r2SCAN+rVV10 predicts that the (11-20) surface plane of hexagonal ZnTe (#186) (top layer ZnTe, then ZnTe) has an outer atoms move out from slab middle (Zn) of -0.54 Å and an outer atoms move out from slab middle (Te) of 0.18 Å. DFT (r2SCAN) gives a neutral V(Cr) center in Ba₂Cr₃As₂O₂ (#139) (site 2a at 0 0 0, Cr-rich) a formation energy of 1.7 eV.